Calculations on O-site N next to Hf-site Al in m-HfO₂ with DFT (r2SCAN) yield a (3+/2+) level relative to the valence band maximum of 0.74 eV and a (2+/2-) level relative to the valence band maximum of 1.57 eV. Calculations on Al-site Si in ZnAlAsS (#160) with DD-RSH-CAM yield a (+/0) level relative to the valence band maximum of 2.61 eV and a (+/0) level's depth below the conduction band minimum of 0.03 eV.